Simulation summary

crystal  space group  system  method  computed largest gap near E_F [eV]  computed energy of the lowest unoccupied state relative to the highest occupied state [eV]  total spin moment m_s of the cell [Bohr magnetons]  largest local magnetic moment (spin contribution) [Bohr magnetons]
CaSrNI  No. 160  neutral Sr-site vacancy (V_Sr), 28-atom supercell  DD-RSH-CAM  1.230  1.187  2  0.660